Computed values

r2SCAN meta-GGA run on Ta5Nb2Ni6 in R-3m finished: nearest-neighbour spacing d(Ni–Ni) = 2.41 angstrom, d_NN(Ta–Ni) = 2.55 angstrom, nearest-neighbour spacing d(Ta–Ta) = 2.65 angstrom, d_NN(Nb–Ni) = 2.80 angstrom
r2SCAN meta-GGA run on SrSnB2S6 in R-3 finished: d_NN(B–S) = 1.81 angstrom, d_NN(Sn–S) = 2.58 angstrom, d_NN(Sr–S) = 2.99 angstrom
r2SCAN meta-GGA run on BaRhIrAs2 in I-4m2 finished: d_NN(Ir–As) = 2.45 angstrom, d_NN(Rh–As) = 2.45 angstrom, d_NN(Ba–As) = 3.43 angstrom
r2SCAN meta-GGA run on Hf2Rh3Pt3 in Pmmm finished: d_NN(Hf–Rh) = 2.76 angstrom, d_NN(Rh–Pt) = 2.77 angstrom, nearest-neighbour spacing d(Pt–Pt) = 2.79 angstrom
r2SCAN meta-GGA run on Y2Mn2C3 in C2/m finished: d_NN(Mn–C) = 1.83 angstrom, d_NN(Y–C) = 2.44 angstrom
r2SCAN meta-GGA run on Zr6TaIn5 in Cmmm finished: d_NN(Zr–In) = 3.00 angstrom, d_NN(Zr–Ta) = 3.03 angstrom
r2SCAN meta-GGA run on CaPdCuSi2 in I-4m2 finished: nearest-neighbour spacing d(Si–Si) = 2.37 angstrom, d_NN(Cu–Si) = 2.42 angstrom, d_NN(Pd–Si) = 2.42 angstrom, d_NN(Ca–Si) = 3.15 angstrom
r2SCAN+rVV10 run on Y5Al2Sb2 in Cmce finished: nearest-neighbour spacing d(Al–Al) = 2.72 angstrom, d_NN(Y–Al) = 3.11 angstrom, d_NN(Y–Sb) = 3.15 angstrom
r2SCAN meta-GGA run on BaZnAsO in P-3m1 finished: d_NN(Zn–O) = 2.12 angstrom, nearest-neighbour spacing d(As–As) = 2.44 angstrom, d_NN(Ba–O) = 2.56 angstrom
r2SCAN meta-GGA run on ScHfGe4 in Amm2 finished: nearest-neighbour spacing d(Ge–Ge) = 2.54 angstrom, d_NN(Hf–Ge) = 2.77 angstrom, d_NN(Sc–Ge) = 2.78 angstrom
r2SCAN+U run on Cs2NaCeF6 in Fm-3m finished: d_NN(Ce–F) = 2.29 angstrom, d_NN(Na–F) = 2.31 angstrom, d_NN(Cs–F) = 3.25 angstrom
r2SCAN meta-GGA run on Ag5Se2F2 in C2/m finished: d_NN(Ag–F) = 2.33 angstrom, d_NN(Ag–Se) = 2.52 angstrom
r2SCAN meta-GGA run on AgCuCr4Se8 in F-43m finished: d_NN(Cu–Se) = 2.41 angstrom, d_NN(Cr–Se) = 2.51 angstrom, d_NN(Ag–Se) = 2.52 angstrom
r2SCAN meta-GGA run on NbRh2Cu in P4/mmm finished: d_NN(Nb–Rh) = 2.67 angstrom, d_NN(Rh–Cu) = 2.67 angstrom
r2SCAN meta-GGA run on SrZnGa2Ge in Imm2 finished: d_NN(Ga–Ge) = 2.51 angstrom, nearest-neighbour spacing d(Ga–Ga) = 2.57 angstrom, d_NN(Zn–Ga) = 2.59 angstrom, d_NN(Sr–Ge) = 3.35 angstrom
r2SCAN meta-GGA run on Cs3Pb2CuF9 in C2/m finished: d_NN(Cu–F) = 1.89 angstrom, d_NN(Pb–F) = 2.37 angstrom, d_NN(Cs–F) = 3.19 angstrom
r2SCAN meta-GGA run on La2Fe5C4 in Fmmm finished: d_NN(Fe–C) = 1.96 angstrom, d_NN(La–C) = 2.75 angstrom
r2SCAN+rVV10 run on Cs2Ge3Cl8 in C2/m finished: d_NN(Ge–Cl) = 2.49 angstrom, d_NN(Cs–Cl) = 3.35 angstrom
r2SCAN meta-GGA run on In5Ga5Sn in P-6m2 finished: nearest-neighbour spacing d(Ga–Ga) = 2.64 angstrom, d_NN(In–Ga) = 2.77 angstrom, d_NN(In–Sn) = 3.16 angstrom, nearest-neighbour spacing d(In–In) = 3.35 angstrom
r2SCAN meta-GGA run on Ag2Au4Ga in Cmmm finished: d_NN(Au–Ga) = 2.62 angstrom, d_NN(Ag–Au) = 2.82 angstrom
r2SCAN meta-GGA run on Au2F in C2 finished: d_NN(Au–F) = 2.16 angstrom
r2SCAN meta-GGA run on Na2SrV2O7 in R32 finished: d_NN(V–O) = 1.69 angstrom, d_NN(Na–O) = 2.24 angstrom, d_NN(Sr–O) = 2.52 angstrom
r2SCAN meta-GGA run on LaAl6 in P4/nbm finished: nearest-neighbour spacing d(Al–Al) = 2.58 angstrom, d_NN(La–Al) = 3.24 angstrom
r2SCAN meta-GGA run on Sr3Zn2In3 in Cmcm finished: d_NN(Zn–In) = 2.78 angstrom, d_NN(Sr–Zn) = 3.39 angstrom, d_NN(Sr–In) = 3.40 angstrom
r2SCAN+U run on PaTaVO6 in P-31c finished: d_NN(Ta–O) = 1.99 angstrom, d_NN(Pa–O) = 2.19 angstrom, d_NN(V–O) = 2.23 angstrom
r2SCAN meta-GGA run on Mg6Pt2Au in P-3m1 finished: d_NN(Mg–Au) = 2.62 angstrom, d_NN(Mg–Pt) = 2.65 angstrom
r2SCAN+rVV10 run on Ag2InTe3 in Cc finished: d_NN(Ag–Te) = 2.72 angstrom, d_NN(In–Te) = 2.78 angstrom
r2SCAN+U run on BaSrYWO6 in P-1 finished: d_NN(W–O) = 1.92 angstrom, d_NN(Y–O) = 2.19 angstrom, d_NN(Sr–O) = 2.58 angstrom, d_NN(Ba–O) = 2.75 angstrom
r2SCAN meta-GGA run on ordered MgRh2Sn0.5Ge0.5 in P4/mmm finished: d_NN(Mg–Rh) = 2.63 angstrom, d_NN(Rh–Ge) = 2.63 angstrom, d_NN(Rh–Sn) = 2.71 angstrom
r2SCAN+U run on CuMgF4 in I4/mcm finished: d_NN(Cu–F) = 1.90 angstrom, d_NN(Mg–F) = 2.15 angstrom
r2SCAN meta-GGA run on Ta3Cr in Immm finished: d_NN(Ta–Cr) = 2.63 angstrom
r2SCAN meta-GGA run on La8PdCu2 in C2/m finished: d_NN(La–Cu) = 2.86 angstrom, d_NN(La–Pd) = 3.10 angstrom